First-principles data

## w-aluminium nitride, Ge on the Al site next to Zn on the Al site (GeAl–ZnAl), charge state 0
r2SCAN results
Q_N (Bader, single atom at r = 3.4 Å from the defect centre): -2.25 e
average Bader charge of 2 Al atoms 3.4 Å from the defect center: 2.41 e
average Bader charge of 4 Al atoms 4.1 Å from the defect center: 2.41 e
Q_Al (Bader, single atom at r = 4.6 Å from the defect centre): 2.41 e